Task: estimate the HSE06 on r2SCAN geometries result for an O atom (bonded to 3 In and 1 Zn at 2.00 to 2.20 Å) in amorphous InGaZnO4 (cooled at 270 K/ps) (defect-free, quenched sample 3) (remark: such values missed their lab check; a learned potential made the glass).
Answer: NQCC C_Q for ¹⁷O 3.54 MHz